Computed values

SevenNet-0 (machine-learned potential) gives a neutral O interstitial in KB2SbO6 [R-3] (40-atom cell, from the pure elements) a defect formation energy of 1.8 eV.
vdW-DF-C09 gives neutral Te on the Se site (Te(Se)) (site 3 of 3) in Mg₂Cd₃Se₃Te₂ [Cm] (30-atom cell, from the pure elements) (remark: doubtful: it includes the strain energy of another functional's geometry) a defect formation energy of 0.6 eV.
PET-MAD-S 1.6 (machine-learned potential) gives a neutral Cd self-interstitial (Cdᵢ) in Cd₅ZnS₃Se₃ [Pm] (24-atom cell, from the pure elements) a defect formation energy of 2.6 eV.
rev-vdW-DF2 predicts that a neutral Te-site vacancy (V(Te)) (site 4 of 5) in Ge₂Sb₄S₃Te₅ [Cm] (42-atom cell, from the pure elements) (remark: doubtful: it includes the strain energy of another functional's geometry) has a defect formation energy of 1.4 eV.
r2SCAN predicts that a neutral C interstitial (Cᵢ) in NbPt₆In [P4/mmm] (32-atom cell, from the pure elements) has a defect formation energy of 4.2 eV.
r2SCAN predicts that a neutral Sb vacancy (4-fold site) in Sr2MgPd4Sb3 [P-4m2] (30-atom cell, from the pure elements) (remark: doubtful: the cell's symmetry or starting geometry may have kept it from a lower structure) has a defect formation energy of 3.7 eV.
PBEsol predicts that neutral Ni on the Sb site (Ni(Sb)) (site 2 of 3) in La₂NiCdSb₄ [P4̄m2] (32-atom cell, from the pure elements) has a defect formation energy of 1.6 eV.
HSE06 predicts that a neutral Sr vacancy (next to 4 Ge and 3 Ir) in Sr2IrGe [Amm2] (32-atom cell, from the pure elements) (remark: doubtful: it includes the strain energy of another functional's geometry) has a defect formation energy of 2.0 eV.
PET-OMAD-S (machine-learned potential) predicts that neutral Mo on the Pt site (Mo(Pt)) in NbMo₂Pt [P4₂/mmc] (32-atom cell, from the pure elements) has a defect formation energy of 1.0 eV.
HSE06 gives a neutral I-on-Pd antisite in Rb2PdI6 [I4/m] (36-atom cell, from the pure elements) (remark: doubtful: it includes the strain energy of another functional's geometry) a defect formation energy of 2.4 eV.
PET-OMat-S (machine-learned potential) gives a neutral Rh-on-V antisite in VRh2Pt [Ama2] (32-atom cell, from the pure elements) a defect formation energy of 2.0 eV.
LDA gives neutral S on the Se site (S(Se)) (site 2 of 2) in Zn₈S₄Se₃Te [Pmm2] (32-atom cell, from the pure elements) (remark: doubtful: it includes the strain energy of another functional's geometry) a defect formation energy of -0.4 eV.
r2SCAN+rVV10 gives a neutral Th self-interstitial (Thᵢ) in Rb₂CaThSe₄ [P2/m] (32-atom cell, from the pure elements) (remark: doubtful: it includes the strain energy of another functional's geometry) a defect formation energy of 3.2 eV.
r2SCAN gives a neutral S vacancy (5-fold site) in Sr4GeS5 [I4] (40-atom cell, from the pure elements) a defect formation energy of 3.9 eV.
HSE06 predicts that a neutral Mo-site vacancy (V(Mo)) (site 1 of 4) in ordered W₀.₁₂₅Mo₀.₈₇₅ [P4/mmm] (32-atom cell, W-rich) (remark: doubtful: it includes the strain energy of another functional's geometry) has a defect formation energy of 3.8 eV.
HSE06 predicts that a neutral vanadium-site vacancy (v(V)) in AlVO₄ [Pnc2] (24-atom cell, from the pure elements) has a defect formation energy of 15.0 eV.
HSE06 predicts that a neutral P-site vacancy (V(P)) (site 6 of 8) in InGa₂Al₅P₈ [Pm] (32-atom cell, from the pure elements) (remark: doubtful: it includes the strain energy of another functional's geometry) has a defect formation energy of 4.6 eV.
PET-OMAD-S (machine-learned potential) gives a neutral Ta-site vacancy (V(Ta)) (site 2 of 2) in TiAlTa₂C₄ [P2/m] (32-atom cell, from the pure elements) a defect formation energy of 7.0 eV.
PBEsol predicts that a neutral Cu interstitial (Cuᵢ) in inverse perovskite Ba₃SiO (40-atom cell, from the pure elements) (remark: doubtful: a label or description may not fit the structure that was computed) has a defect formation energy of 0.8 eV.
BLYP predicts that a neutral Cr vacancy in TiCrC [R3m] (36-atom cell, from the pure elements) (remark: doubtful: it includes the strain energy of another functional's geometry) has a defect formation energy of 1.5 eV.
PBEsol gives a neutral C interstitial in SrAu2Ga2 [P4/nmm] (30-atom cell, from the pure elements) a defect formation energy of 2.8 eV.
HSE06 predicts that neutral Sb on the P site (Sb(P)) in In₅GaP₄Sb₂ [C222] (24-atom cell, from the pure elements) (remark: doubtful: it includes the strain energy of another functional's geometry) has a defect formation energy of 0.4 eV.
r2SCAN gives a neutral C-site vacancy (V(C)) in Sc₈C₃N [R3̄m] (24-atom cell, from the pure elements) a defect formation energy of 2.4 eV.
r2SCAN gives a neutral S-site vacancy (V(S)) (site 1 of 3) in Zn₇S₅Se₂ [Imm2] (28-atom cell, from the pure elements) a defect formation energy of 4.1 eV.
SevenNet-0 (machine-learned potential) gives a neutral Se vacancy (6-fold site) in HfSe5 [Cmcm] (36-atom cell, Hf-rich) (remark: doubtful: it includes the strain energy of another functional's geometry) a defect formation energy of -0.4 eV.
PBEsol predicts that a neutral Li interstitial in Rb2AuCl [R-3m] (28-atom cell, from the pure elements) (remark: doubtful) has a defect formation energy of 0.0 eV.
OFR2 gives neutral Ag on the Mg site (Ag(Mg)) in MgAg₂Cu [I4̄m2] (36-atom cell, from the pure elements) (remark: doubtful: it includes the strain energy of another functional's geometry) a defect formation energy of 0.6 eV.
optB88-vdW gives neutral Se on the S site (Se(S)) (site 1 of 3) in Pt₄S₃Se₄Te [Cm] (24-atom cell, from the pure elements) (remark: doubtful: it includes the strain energy of another functional's geometry) a defect formation energy of 0.3 eV.
HSE06 gives neutral Os on the Hf site (Os(Hf)) in HfOsP [P31m] (27-atom cell, from the pure elements) (remark: doubtful: it includes the strain energy of another functional's geometry) a defect formation energy of 3.2 eV.
PBEsol predicts that a neutral Al-site vacancy (V(Al)) in La₃Ga₃Al [P1̄] (28-atom cell, from the pure elements) has a defect formation energy of 1.7 eV.
MACE-MPA-0 (machine-learned potential) predicts that a neutral In-site vacancy (V(In)) in InSn₂Se₄ [I4̄2d] (28-atom cell, from the pure elements) has a defect formation energy of 2.2 eV.
MS1 predicts that a neutral O interstitial (Oᵢ) in Ge₄SSeTe₂ [R3m] (32-atom cell, from the pure elements) (remark: doubtful: it includes the strain energy of another functional's geometry) has a defect formation energy of -0.5 eV.